Crystal, Space group, Method, Remark, Magnetic moment [Bohr magnetons per atom]
ordered MnSe0.5Te0.5, Pmmn, DFT-r2SCAN, not the ground state, 2.49